Computed values

formula, space group, theory, polycrystalline shear modulus in the Voigt-Reuss-Hill approximation [GPa], modulus of elasticity (Hill average) [GPa], second-order elastic constant C11 [GPa], second-order elastic constant C12 [GPa], second-order elastic constant C13 [GPa], second-order elastic constant C33 [GPa]
Y3Sc2Ga2N7, "R-3m, No. 166", PET-MAD-S 1.6 (machine-learned potential), 81.55, 212.3, 321.5, 130.0, 86.20, 357.7